First-principles data

gallium-doped germanium with a dopant concentration of 10^19.4 cm⁻³, grown at 900 °C under a hydrogen partial pressure of 10^−3.5 bar was studied in VASP (PBEsol with hybrid band edges) (remark: in holes, at the solubility limit), where its log10 of the maximum achievable doping in cm⁻³ equals 20.67.

a 4H-SiC crystal grown at 1250 °C (anion share 1) with Al incorporated at 10^19.35 cm⁻³ was studied in VASP (PBEsol with hybrid band edges) (remark: in holes, at the solubility limit), where its log10 of the maximum achievable doping in cm⁻³ equals 16.34.

Within VASP (PBEsol with hybrid band edges), arsenic-doped WSe2 with a dopant concentration of 10^19.7 cm⁻³, annealed at 425 °C after growth at 1100 °C, an anion share of 0.15 and a hydrogen partial pressure of 10^−3.5 bar (remark: in holes, at the solubility limit) is found to have a log10 of the maximum achievable doping in cm⁻³ of 18.67.

Within our DFT code (r²SCAN), SnS, doped with 10^18.46 cm⁻³ Na, grown at 310 °C with anion share 1 (remark: in holes, at the solubility limit) is found to have a log10 of the maximum achievable doping in cm⁻³ of 20.12.

as-grown cubic BN with 10^19.25 cm⁻³ Be doping (growth conditions: 1700 °C, anion share 1) was studied in our DFT code (r²SCAN) (remark: in holes, at the solubility limit), where its log10 of the maximum achievable doping in cm⁻³ equals 19.56.

Within VASP (PBEsol), magnesium-doped GaP with a dopant concentration of 10^15.4 cm⁻³, annealed at 500 °C after growth at 700 °C, an anion share of 0.2 and a hydrogen partial pressure of 10^−2 bar (remark: in holes, at the solubility limit) is found to have a log10 of the maximum achievable doping in cm⁻³ of 18.08.

beryllium-doped GaAs with a dopant concentration of 10^20.55 cm⁻³, annealed at 550 °C after growth at 950 °C, an anion share of 0.4 and a hydrogen partial pressure of 10^−1 bar was studied in VASP (PBEsol with hybrid band edges) (remark: in holes, at the solubility limit), where its log10 of the maximum achievable doping in cm⁻³ equals 20.06.

Within VASP (PBEsol), aluminum-doped 4H-SiC with a doping concentration of 10^20.26 cm⁻³, annealed at 1200 °C after growth at 2100 °C, an anion share of 0.5 and a hydrogen pressure of 10^−1 bar (remark: hydrogen from H2 or its compound with the anion, whichever gives it the lower chemical potential; in holes, at the solubility limit) is found to have a log10 of the maximum achievable doping in cm⁻³ of 20.54.

Within VASP (PBEsol), AlSb, doped with 10^18.5 cm⁻³ Ge, grown at 800 °C with anion share 0 (remark: in holes, at the solubility limit) is found to have a log10 of the maximum achievable doping in cm⁻³ of 20.23.

Within our DFT code (r²SCAN), SnSe, doped with 10^20.03 cm⁻³ Na, grown at 400 °C with anion share 1 (remark: in holes, at the solubility limit) is found to have a log10 of the maximum achievable doping in cm⁻³ of 20.19.

GaSb, doped with 10^18.87 cm⁻³ Zn, grown at 400 °C with anion share 0.8 was studied in VASP (PBEsol with hybrid band edges) (remark: in holes, at the solubility limit), where its log10 of the maximum achievable doping in cm⁻³ equals 20.12.

GaAs with 40% AlAs, doped with 10^19 cm⁻³ Zn, grown at 650 °C with anion share 0.3 was studied in VASP (PBEsol) (remark: in holes, at the solubility limit), where its log10 of the maximum achievable doping in cm⁻³ equals 19.75.

Within HSE06 defect energies with mass action, WS2 grown at 900 °C (anion share 0) with Ta at a doping level of 10^19.3 cm⁻³ (remark: in holes, at the solubility limit) is found to have a log10 of the maximum achievable doping in cm⁻³ of 20.61.

GaSb, doped with 10^20.38 cm⁻³ Si, grown at 700 °C with anion share 0 was studied in VASP (PBEsol) (remark: in holes, at the solubility limit), where its log10 of the maximum achievable doping in cm⁻³ equals 20.44.

Within VASP (PBEsol with hybrid band edges), Si, doped with 10^15.1 cm⁻³ Zn, grown at 1100 °C with 10^−2 bar of hydrogen, annealed at 675 °C (remark: in holes, at the solubility limit) is found to have a log10 of the maximum achievable doping in cm⁻³ of 16.57.

WSe2 grown at 950 °C (anion share 0.6) with Ta at a doping level of 10^20.6 cm⁻³ was studied in VASP (PBEsol) (remark: in holes, at the solubility limit), where its log10 of the maximum achievable doping in cm⁻³ equals 21.13.

Within VASP (PBEsol with hybrid band edges), BAs doped to 10^19.6 cm⁻³ with beryllium and grown at 900 °C in 10^0 bar of hydrogen with the anion chemical potential a fraction 0.35 of the way from the anion-poor to the anion-rich limit (remark: in holes, at the solubility limit) is found to have a log10 of the maximum achievable doping in cm⁻³ of 19.22.

Within VASP (PBEsol with hybrid band edges), MoS2 grown at 1100 °C (anion share 0.76) with Nb at a doping level of 10^20.6 cm⁻³ (remark: in holes, at the solubility limit) is found to have a log10 of the maximum achievable doping in cm⁻³ of 20.08.

4H-SiC, doped with 10^20.5 cm⁻³ Al and 10^19.8 cm⁻³ Ge, grown at 2075 °C with anion share 0.9 was studied in VASP (PBEsol with hybrid band edges) (remark: in holes, at the solubility limit), where its log10 of the maximum achievable doping in cm⁻³ equals 17.83.